BaAlBO3F2 (P-62c), -1.5% uniaxial strain along [0001] | DFT-PBEsol | CBM effective mass: 0.45 m_0
ordered AlP0.5As0.25Sb0.25 (Pmm2) | DFT (LDA) | CBM effective mass: 0.27 m_0
TiSiC2 (P63mc), -1.5% biaxial strain in the (0001) plane | DFT-PBE | CBM effective mass: 0.35 m_0
ordered K0.5Na0.5Ta0.5Nb0.5O3 (Pmmm), -1.6% biaxial strain in the (100) plane | DFT-PBEsol | CBM effective mass: 0.38 m_0
YScIn2N4 (R-3m), R-3m order with 33% unlike pairs | DFT-PBEsol | CBM effective mass: 0.37 m_0
TaVO5 (P21/m) | DFT-PBEsol (remark: doubtful) | CBM effective mass: 2.95 m_0
Ba3HfTi2O9 (Cmm2) | rVV10 | CBM effective mass: 0.71 m_0
ordered CdS0.5Se0.5 (Cm), +1.5% shear strain between [100] and [010] | DFT-PBE | CBM effective mass: 0.09 m_0
thallium tantalum selenide (I-43m) | revTPSS | CBM effective mass: 0.57 m_0
ordered ZnSn0.5Ge0.5O3 (R3) | DFT-PBE | CBM effective mass: 0.18 m_0
ordered MoSe0.5Te1.5 (P-6m2) | rev-vdW-DF2 | CBM effective mass: 0.67 m_0
ordered Cd0.25Zn0.75S (P3m1), +2.25% shear strain between [0001] and [11-20] | revPBE+D3(BJ) | CBM effective mass: 0.17 m_0
ordered Ge0.25Si0.75O2 (C2), +1% biaxial strain in the (001) plane | DFT-r2SCAN | CBM effective mass: 0.58 m_0
cubic BaTiO3 (Pm-3m), +0.5% uniaxial strain along [110] | GLLB-SC | CBM effective mass: 0.76 m_0 [experiment: BaTiO3 (P4mm): electron mass = 6.5 m_e (n-type)]
AlB3N3P (Pmm2) | GFN1-xTB (tight binding) | CBM effective mass: 0.71 m_0
ordered In0.5Ga0.5S0.25Se0.75 (R3m) | LAK | CBM effective mass: 0.17 m_0
ordered Ga0.5Al1.5O3 (R3), +1.6% biaxial strain in the (0001) plane | DFT-PBE | CBM effective mass: 0.35 m_0
ordered Mg0.5Zn0.5O (Pmc21), +1.6% uniaxial strain along [100] | DFT-r2SCAN | CBM effective mass: 0.30 m_0
bismuth selenoiodide (Pnma) | DFT (LDA) | CBM effective mass: 0.25 m_0
Cs2HgCl4 (P21), +0.8% biaxial strain in the (010) plane | PBEsol+D3(BJ) (remark: doubtful: it relaxed to a cell whose proportions differ from the given one's by over 8%) | CBM effective mass: 0.53 m_0
ordered Sc0.6In0.2Al0.2N (R3m) | r2SCAN+rVV10 | CBM effective mass: 0.49 m_0
AlB3As4 (P-43m), -4.5% biaxial strain in the (001) plane | RPBE+D3 | CBM effective mass: 0.32 m_0
CaLa2ZrO6 (P21/c) | DFT-PBE (remark: doubtful) | CBM effective mass: 1.07 m_0
ordered Si2.5Ge0.5N4 (Cc), +4.5% shear strain between [001] and [010] | DFT-r2SCAN | CBM effective mass: 0.48 m_0